{"compound": "aqueous [Co(C6H4O7)(H2O)3]⁻", "system": "octahedral, singlet, ligand bound by 1 alcohol O and 2 carboxyl O; ligand, in any protonation state: citrate", "method": "B3LYP-D4/C-PCM with 12 explicit outer waters", "mean Co–O(alcohol) bond length [angstrom]": 1.834, "mean Co–O_carboxyl distance [angstrom]": 1.883, "mean Co–O(H2O) bond length [angstrom]": 1.970, "number of hydrogen bonds donated to outer-sphere water molecules": 5, "number of solute–outer water hydrogen bonds with the solute as acceptor": 8}
{"compound": "Q³ α-cristobalite SiO₂(101) surface (4.9 SiOH nm⁻²)", "system": "band of the bend of OH bonded to Hf (2 modes per cell) at the reacting site before the step Hf-O-H* + Hf(NMe2)4 → Hf-O-Hf(NMe2)3* + HNMe2 (earlier: HfCl4 binds at O-H and loses Cl as HCl, then H2O replaces the grafted group's Cl with OH, releasing HCl (three times)), simulation cell of 1.6 nm²", "method": "DFT (PBEsol)", "remark": "not checked against measurements; less sure, as it couples to atoms that were held; rough, from few k-points", "IR intensity per cell summed over both in-plane directions [km/mol]": 600}
{"compound": "HCOOH* + Cl* → HCOO* + HCl* on Ir(111) (7.8 Cl/nm² precoverage)", "system": "A = 1.03 nm²", "method": "r²SCAN+rVV10//rev-vdW-DF2", "remark": "the same calculation in rev-vdW-DF2 missed its lab check on clean surfaces' barriers; the search may have missed a lower arrangement of the layer; it binds differently on the clean surface", "ΔETS relative to the clean surface (gas-phase reference for both) [eV]": 1.84}
{"compound": "Si–C bond-breaking reaction of SiF₃-CH₂CH₂SiH₃ (a cluster modeling SiC or SiCO) with OH⁻ in water", "system": "associative pathway, 3 additional explicit waters, etchant concentration 1 mol/L", "method": "PBE0-D3(BJ)/SMD//B3LYP-D4", "remark": "this method missed its lab check; the change with temperature is unreliable", "log10 of the per-bond transition state theory rate in s⁻¹ at 80 °C in 1 M etchant": -7.8}
{"compound": "elemental silicon", "system": "substitutional Ga dopant complexed with an interstitial Cr atom (Ga_{Si}–Crᵢ), charge +1, spin 2, about Cs symmetry, nucleus: Si with 4 Si at 2.33 to 2.36 Å, 4.85 Å from the atom with the most spin, mean of 2 alike", "method": "PBEsol on HSE06 geometries", "N↑ − N↓ in the atom's Voronoi cell [electrons]": 0.023}
{"compound": "α-beryllium monoxide", "system": "interstitial Pd atom (Pdᵢ)", "method": "r²SCAN with HSE06 band edges", "remark": "a lower state may be missing; less sure for a partly filled d or f shell; an unsure finite-size correction; the host's gap may be too narrow", "trap level Et − Ev (4+/3+) [eV]": 1.16, "trap depth Ec − Et (4+/3+) [eV]": 8.41, "trap level Et − Ev (3+/2+) [eV]": 1.64, "trap depth Ec − Et (3+/2+) [eV]": 7.92, "trap level Et − Ev (2+/+) [eV]": 2.80, "trap depth Ec − Et (2+/+) [eV]": 6.76}
{"compound": "hafnium zirconate", "space_group": "Pc, monoclinic", "system": "substitutional Al on the Hf site complexed with substitutional Al on the Zr site (Al_{Hf}–Al_{Zr}), polar orthorhombic phase, Hf and Zr in alternate (001) planes, charge -1, spin 1/2, about C1 symmetry, nucleus: O with 2 Zr at 2.00 to 2.10 Å and 1 Hf at 2.03 Å, 2.83 Å from the atom with the most spin", "method": "PBEsol on HSE06 geometries", "remark": "this charge is never the stable one", "¹⁷O isotropic hyperfine coupling constant [MHz]": -1.59, "uniaxial hyperfine constant b of the oxygen-17 nucleus (A∥ = a + 2b) [MHz]": -3.54, "N↑ − N↓ in the atom's Voronoi cell [electrons]": 0.021}
{"compound": "protonolysis reaction BH(CH₃)₂(g) + H₂(g) → BH₂CH₃(g) + CH₄(g)", "method": "transition-state theory with Eckart tunneling on ωB97M-V//ωB97X-D3(BJ)", "remark": "this method missed its lab check on rates", "decadic logarithm of the fraction of reactive collisions in the infinite-pressure limit at 100 °C": -17.9, "decadic logarithm of the fraction of reactive collisions in the infinite-pressure limit at 200 °C": -15.0, "decadic logarithm of the fraction of reactive collisions in the infinite-pressure limit at 300 °C": -13.1, "decadic logarithm of the fraction of reactive collisions in the infinite-pressure limit at 400 °C": -11.7}
{"compound": "interstitial Ni in amorphous Ta₂O₅", "system": "charge state +2, EF at midgap, averaged over the lowest-energy site of each cell", "method": "DD-PBE0 on r²SCAN geometries", "remark": "not checked against measurements; a learned potential made the glass", "solution energy with a gas-phase Ni atom as reference [eV]": -5.05}
{"compound": "Ga-Zn-O in the amorphous phase (Ga:Zn at. ratio 2:1)", "system": "O atom (bonded to 2 Ga and 1 Zn; 3.64 Å from the defect) at an O vacancy holding two H (charge +2; as one H on metal and a hydroxyl; the missing O was bonded to 2 Ga and 1 Zn; nearest metals Ga at 1.7 Å, Zn at 2.0 Å, Ga at 2.5 Å, Zn at 2.9 Å and Ga at 3.1 Å)", "method": "DFT (r2SCAN)", "remark": "not checked against measurements; a learned potential made the glass; includes a lasting rearrangement of the glass; without the cell's charged background, about 0.2 eV higher per unit of positive charge; with the core hole its sign may differ", "initial-state O 1s core-level shift (CLS) from the mean O binding energy in the defect-free film [eV]": 0.24, "O 1s binding energy shift without final-state effects, relative to the same atom in the absence of the defect [eV]": 0.13}
{"compound": "glassy Ga₂O₃", "system": "O atom (bonded to 3 Ga; 2.45 Å from the defect) (the lower in coupling of 2 such) at an O vacancy holding one H (charge -1; as H on metal; the missing O was bonded to 3 Ga; nearest metals Ga at 1.7 Å, Ga at 1.9 Å, Ga at 2.1 Å, Ga at 3.1 Å and Ga at 3.3 Å)", "method": "LAK on r²SCAN geometries", "remark": "such values missed their lab check; a learned potential made the glass; metals trap two of the electrons; includes a lasting rearrangement of the glass", "¹⁷O quadrupolar coupling constant C_Q [MHz]": 4.98}
{"compound": "amorphous mixed oxide of indium, gallium and zinc in the atomic proportions 1:3:6", "system": "Zn atom (bonded to 4 O; 2.89 Å from the defect) at an O vacancy (charge +2; the missing O was bonded to 1 In, 1 Ga and 2 Zn; nearest metals Ga at 2.2 Å, Zn at 2.2 Å, Zn at 2.3 Å, In at 2.5 Å and Zn at 2.9 Å)", "method": "DFT (r2SCAN)", "remark": "not checked against measurements; a learned potential made the glass; without the cell's charged background, about 0.2 eV higher per unit of positive charge; with the core hole its sign may differ", "initial-state Zn 1s core-level shift (CLS) from the mean Zn binding energy in the defect-free film [eV]": -0.17, "Zn 1s binding energy shift without final-state effects, relative to the same atom in the absence of the defect [eV]": 0.34}
{"compound": "amorphous mixed oxide of indium, gallium and zinc in the atomic proportions 2:1:1", "system": "In atom (neighbours O at 2.11, 2.12, 2.14, 2.16 and 2.36 Å; nearest metal Ga at 2.98 Å; 2.35 Å from the defect) at an O vacancy with one H 2.3 Å away (charge 0; as H on metal; the missing O was bonded to 4 In; the metals nearest to the vacant site are In at 1.9 Å, In at 2.3 Å, In at 2.6 Å, In at 2.8 Å and In at 3.5 Å)", "method": "LAK on r²SCAN geometries", "remark": "not checked against measurements; a learned potential made the glass; the isotropic part lacks core polarization; this form is never the stable one in HSE06", "¹¹⁵In isotropic hyperfine coupling constant [MHz]": 147, "A_min(¹¹⁵In) (hyperfine principal value of smallest magnitude) [MHz]": 133, "¹¹⁵In HFCC (intermediate-magnitude principal component) [MHz]": 135, "principal value of A(¹¹⁵In) with the largest magnitude [MHz]": 172}
{"compound": "ruthenium monosilicide", "space_group": "Pm3̄m, cubic", "system": "interstitial In atom (Inᵢ)", "method": "RPBE on r²SCAN geometries", "remark": "not checked against measurements; it pushes an atom of Si off its site", "dissolution energy of In, referenced to bulk In [eV]": 7.62}
{"compound": "indium monoarsenide", "system": "substitutional La on the In site (La_{In}), electrically neutral", "method": "DFT (r2SCAN)", "La displacement from the ideal lattice site [angstrom]": 0.00}
{"compound": "orthorhombic Pca2_1 ZrO₂:Ca (3.12% of cation sites) with compensating vacancies on 1.56% and additional uncompensated vacancies on 3.12% of the O sites", "system": "zero external stress, random alloy modelled by one Zr₃₁CaO₆₁ SQS", "method": "r²SCAN+rVV10", "mean displacement of the anions along the polar axis from the cubic fluorite positions [angstrom]": 0.276}
{"compound": "CO* → C* + O* step on the Al/Co-terminated CoAl(110) surface at a CO precoverage of 6.6 per nm²", "system": "A = 0.91 nm²", "method": "optB88-vdW//rev-vdW-DF2", "remark": "the same calculation in rev-vdW-DF2 missed its lab check on clean surfaces' barriers; the layer rearranges into a higher form than its reference, and a lower one may exist", "ETS − EIS, with the adsorbed reactant as initial state [eV]": 1.78, "reverse activation barrier from the separately adsorbed products [eV]": 1.91, "ΔETS relative to the clean surface (gas-phase reference for both) [eV]": 0.40}
{"compound": "In-Ga-O in the amorphous phase (In:Ga at. ratio 1:1)", "system": "36 In atoms, pristine, quenched model 8", "method": "DFT (r2SCAN)", "remark": "not checked against measurements; a learned potential made the glass", "initial-state In 1s core-electron binding energy (CEBE) relative to the mean of all In atoms, averaged across the 17 with bonds to 5 O [eV]": 0.08, "initial-state In 1s core-electron binding energy (CEBE) relative to the mean of all In atoms, averaged across the 18 with bonds to 6 O [eV]": -0.07}
{"compound": "tetragonal (P42/nmc) ZrO2 with Al on 12.5% of the cation sites and compensating vacancies on 3.12% of the O sites", "system": "clamped to the polar phase's (111) plane at 0% biaxial strain, in its own lowest orientation, one quasi-random Zr28Al4O62 cell", "method": "DFT (PBEsol)", "remark": "not checked against measurements; the tetragonal cell is distorted, and is tetragonal only on average", "shortest cell edge in the pseudocubic setting [angstrom]": 5.037, "middle pseudocubic lattice parameter [angstrom]": 5.074, "length of the longest pseudocubic cell edge [angstrom]": 5.168}
{"compound": "gas-phase dissociation MgCpCl → MgCl + Cp", "method": "B2GP-PLYP-D3(BJ)//ωB97X-D3(BJ)", "remark": "not checked against measurements", "energy required to break the bond at T = 0 K [eV]": 3.59}
{"compound": "gas-phase ion-pair formation e⁻ + Ge(Me-amd)2 → Ge(Me-amd)⁺ + Me-amd⁻ + e⁻", "system": "Me-amd: N,N'-dimethylacetamidinato", "method": "B2GP-PLYP-D3(BJ)//ωB97X-D3(BJ)", "remark": "not checked against measurements", "thermochemical threshold at 0 K [eV]": 7.11}
{"compound": "rutile TiO2", "space_group": "P42/mnm", "system": "F on O's site next to F on O's site, charge 0, spin 1, about C2 symmetry", "method": "hybrid DFT (HSE06)", "total spin population on the F atoms [electrons]": 0.00, "total spin population on the O atoms [electrons]": 0.09, "total spin population on the Ti atoms [electrons]": 1.91}
{"compound": "surface step MoCl₄* + SiCl₃* → MoCl₃* + SiCl₄* at MoSi₂(110) in its tetragonal phase with mixed Mo/Si termination", "method": "RPBE//rev-vdW-DF2", "Ea relative to separately adsorbed reactants [eV]": 1.05}
{"compound": "In-Ga-O in the amorphous phase (In:Ga at. ratio 1:5)", "system": "O atom (bonded to 3 Ga; 3.22 Å from the defect) at an O vacancy holding one H (charge +1; as H on metal; the missing O was bonded to 3 Ga; nearest metals Ga at 1.9 Å, Ga at 2.1 Å, Ga at 2.4 Å, Ga at 3.4 Å and Ga at 3.6 Å)", "method": "DFT (r2SCAN)", "remark": "such values missed their lab check; a learned potential made the glass; includes a lasting rearrangement of the glass", "¹⁷O quadrupolar coupling constant C_Q [MHz]": 3.75, "ηQ": 0.54}